Computed values

When Cl on Si's site near Si on Ti's site in Ti5Si3 (P6_3/mcm) (in place of one Ti atom on the 4d site) is calculated with r²SCAN + defect scattering theory (remark: not checked against measurements; only the initial slope, as a whole at.% may add far less; probably only metastable against splitting into two defects), the residual resistivity in the dilute limit (averaged over directions) is 94.8 μΩ cm per at.%, the residual resistivity in the dilute limit (along a) is 107 μΩ cm per at.% and the residual resistivity in the dilute limit (along c) is 70.1 μΩ cm per at.%.